First-principles data

Formula  Case  Functional  Remark  Result
gas-phase reaction ZrEt(NMe2)3 → Zr(NMe2)3 + Et  -  CCSD(T)//PBE0-D3(BJ)  not checked against measurements  ΔH_diss(298 K) of the bond 284.7 kJ mol⁻¹
gas-phase reaction ZnMe2(NMe3) → ZnMe2 + NMe3  -  r²SCAN-D4//PBE0-D3(BJ)  not checked against measurements  ΔH_diss(298 K) of the bond 39.6 kJ mol⁻¹
gas-phase reaction YCp2(NHMe) → YCp2 + NHMe  -  ωB97M-V//PBE0-D3(BJ)  not checked against measurements  ΔH_diss(298 K) of the bond 391.6 kJ mol⁻¹; Gibbs free energy of reaction at 298 K and 1 bar 337 kJ mol⁻¹; Gibbs free energy of reaction at 500 K and 1 bar 298 kJ mol⁻¹; Gibbs free energy of reaction at 700 K and 1 bar 261 kJ mol⁻¹
gas-phase reaction Ru(guan)3 → Ru(guan)2 + guan  guan: N,N'-diisopropyl-2-dimethylamidoguanidinato  r²SCAN-D4//PBE0-D3(BJ)  not checked against measurements  ΔH_diss(298 K) of the bond 248.2 kJ mol⁻¹
the gas-phase reaction SiF3(OtBu) → SiF3 + OtBu  -  r²SCAN-D4//PBE0-D3(BJ)  not checked against measurements  ΔH_diss(298 K) of the bond 502.3 kJ mol⁻¹
gas-phase reaction HfF3(OH) → HfF3 + OH  -  ωB97M-V//PBE0-D3(BJ)  not checked against measurements  ΔH_diss(298 K) of the bond 555.3 kJ mol⁻¹; Gibbs free energy of reaction at 298 K and 1 bar 513 kJ mol⁻¹; Gibbs free energy of reaction at 500 K and 1 bar 485 kJ mol⁻¹; Gibbs free energy of reaction at 700 K and 1 bar 458 kJ mol⁻¹
the gas-phase reaction Hf(CH2Ph)(NMe2)3 → Hf(NMe2)3 + CH2Ph  -  CCSD(T)//PBE0-D3(BJ)  not checked against measurements  ΔH_diss(298 K) of the bond 302.2 kJ mol⁻¹
the gas-phase reaction AlH2F → AlHF + H  -  CCSD(T)//PBE0-D3(BJ)  not checked against measurements  ΔH_diss(298 K) of the bond 355.8 kJ mol⁻¹
gas-phase reaction CF2Cl2 → CFCl2 + F  -  PBE0-D3(BJ)  -  ΔH_diss(298 K) of the bond 460.7 kJ mol⁻¹; reaction entropy change at 298 K, 1 bar 156 J/(mol K)
gas-phase reaction SnH2F2 → SnH2F + F  -  PBE0-D3(BJ)  -  ΔH_diss(298 K) of the bond 478.9 kJ mol⁻¹; reaction entropy change at 298 K, 1 bar 141 J/(mol K)
the gas-phase reaction Hf(nBu)Cl3 → HfCl3 + nBu  -  ωB97M-V//PBE0-D3(BJ)  not checked against measurements  ΔH_diss(298 K) of the bond 307.2 kJ mol⁻¹; Gibbs free energy of reaction at 298 K and 1 bar 252 kJ mol⁻¹; Gibbs free energy of reaction at 500 K and 1 bar 213 kJ mol⁻¹; Gibbs free energy of reaction at 700 K and 1 bar 175 kJ mol⁻¹
gas-phase reaction GeH2(NMe3) → GeH2 + NMe3  -  PBE0-D3(BJ)  not checked against measurements  ΔH_diss(298 K) of the bond 120.4 kJ mol⁻¹; reaction entropy change at 298 K, 1 bar 151 J/(mol K)
gas-phase reaction AlH2Br → AlH2 + Br  -  CCSD(T)//PBE0-D3(BJ)  not checked against measurements  ΔH_diss(298 K) of the bond 432.3 kJ mol⁻¹
gas-phase reaction Sc(SiH3)Cl2 → ScCl2 + SiH3  -  PBE0-D3(BJ)  not checked against measurements  ΔH_diss(298 K) of the bond 222.9 kJ mol⁻¹; reaction entropy change at 298 K, 1 bar 133 J/(mol K)
gas-phase reaction Cu(hfac)2(thf) → Cu(hfac)2 + THF  hfac: hexafluoroacetylacetonato, thf: tetrahydrofuran  PBE0-D3(BJ)  this method missed its lab check  ΔH_diss(298 K) of the bond 56.3 kJ mol⁻¹; reaction entropy change at 298 K, 1 bar 167 J/(mol K)
gas-phase reaction GeF2Cl2 → GeFCl2 + F  -  CCSD(T)//PBE0-D3(BJ)  -  ΔH_diss(298 K) of the bond 513.0 kJ mol⁻¹